MoReSe4, ultrathin sheet / PBEsol / D(E) averaged from about 0.2 eV below to about 0.2 eV above EF 0.490 states/eV per atom